Formula & System & Functional & Remark & Result \\
\hline
a-InGaZnO4 model prepared by cooling at 3 K/ps & Zn atom (bonded to 4 O; to 5 O without the defect; 2.18 Å from the defect) at an O vacancy (charge +2; the missing O was bonded to 1 In, 1 Ga and 2 Zn; nearest metals Zn at 2.1 Å, Zn at 2.2 Å, Ga at 2.2 Å, In at 2.3 Å and Ga at 2.9 Å) & r2SCAN meta-GGA & not checked against measurements; a learned potential made the glass; without the cell's charged background, about 0.2 eV higher per unit of positive charge; with the core hole its sign may differ & initial-state Zn 1s binding-energy shift (relative to its element's mean in the defect-free film) 0.68 eV; initial-state Zn 1s binding-energy shift (relative to the same atom without the defect) 0.51 eV \\
monoclinic ZrO2 & Cu substituting for Zr, charge 0, spin 1/2, about C1 symmetry, nucleus: O with 1 Cu at 1.86 Å and 2 Zr at 2.14 to 2.20 Å, 2.77 Å from the atom with the most spin & r2SCAN on HSE06 geometries & - & quadrupole coupling eQVzz/h of ¹⁷O -6.87 MHz; net spin on the atom (in its Voronoi cell) 0.034 electrons \\
monoclinic HfO2 & Os substituting for Hf, net magnetization 1 μB (q = -1), 0 μB (q = -2) & DD-r2SCAN & the host also self-traps holes; such values missed their lab check & vertical emission energy if radiative (hole capture at charge -2) 3.96 eV; vertical photoionization energy (hole release from charge -1) 6.16 eV \\
amorphous SiO2 film surface with an areal OH density of 4.1/nm² & HfCl4 adsorbed on a full inhibitor layer of 2,2,6,6-tetramethyl-3,5-heptanedione (enol) (bound by Hthd + OH* → C11H19O2* + H2O; 1.4 per nm²), less one molecule per cell,, in-plane cell area 1.45 nm², pressure of the gas 10 Pa & transition-state theory on rev-vdW-DF2//r2SCAN+rVV10 & not checked against measurements; one patch of a glass that a learned potential made; the slab has a lower form; with estimated vibrations & log10 of the equilibrium fractional coverage by the intact molecule, ignoring reactions (250 °C) -2.0 \\